rev-vdW-DF2 predicts that the reaction Ni(tmeda)(C2H4)Cl* → Ni(tmeda)Cl* + C2H4* on Ni(111) (tmeda: tetramethylethylenediamine) (remark: this method puts whole depositions too far uphill) has a reaction energy with each species adsorbed separately of -0.67 eV.
r²SCAN+rVV10//rev-vdW-DF2 predicts that the elementary step CHCHCCH(O)CH2CH2CC* + O* → CCHCCH(O)CH2CH2CC* + OH* on Ir(100) (remark: not checked against measurements) has a reaction energy with each species adsorbed separately of 0.19 eV.
RPBE//rev-vdW-DF2 gives the reaction Ni(EtCp)2* → Ni(cyclo[C(CHCH3)CHCHCHCH])(EtCp)* + H* on Al-terminated Ni2Al3(10-11) (remark: this method puts whole depositions too far uphill) a reaction energy with each species adsorbed separately of -1.81 eV.
r²SCAN on r²SCAN+rVV10 geometries gives the reaction Si-O + CH3OH → Si-OCH3 + H-O of one molecule with one Si-O bond in a-SiOCN (11 at.% H, Si40O40N18C10H14 supercell) (mean over 3 typical bonds) (remark: the same calculation in r2SCAN+rVV10 missed its lab check on reaction energies; the glass is a bond-switching model; at some sites the attacked bond doesn't fully break) a ΔE_rxn (vs. free molecule + empty glass, negative = favourable) of 1.87 eV.
optB88-vdW//rev-vdW-DF2 predicts that cyclo[C(CH2CH3)(SiI2)CHCHCHCH]* → cyclo[C(CH2CH3)(SiI)CHCHCHCH]* + I* on the Ni/Si-terminated NiSi(010) surface (axes b < a < c) (remark: not checked against measurements) has a reaction energy with each species adsorbed separately of -0.29 eV.
optB88-vdW//rev-vdW-DF2 predicts that the reaction Al(C2H5)3F* → Al(C2H5)2F* + C2H5* on Al-terminated D0₂₃-ZrAl3(110) (remark: this method puts whole depositions too far uphill) has a reaction energy with each species adsorbed separately of -0.28 eV.
RPBE//r²SCAN+rVV10 predicts that the ligand transfer F* + TiCl4 → Cl* + TiFCl3, which hands Cl to a top Al atom (originally bonded to 3 O and 3 F; already with 2 Cl in place of as many F) on fluorinated α-Al2O3(0001) with 15.3 F/nm² (1.37 nm² cell) (remark: not checked against measurements; a surface atom is also pulled from its site) has a reaction energy from the separated reactants to the adsorbed products, before desorption of 0.04 eV.
RPBE//rev-vdW-DF2 predicts that the reaction Al(CH3CH(CH2)CH3)2(iPr-amd)* → Al(CH3CH(CH2)CH3)2* + iPr-amd* on Al/Cu-terminated θ-CuAl2(101) (iPr-amd: N,N'-diisopropylacetamidinate) (remark: this method puts whole depositions too far uphill) has a reaction energy with each species adsorbed separately of -0.52 eV.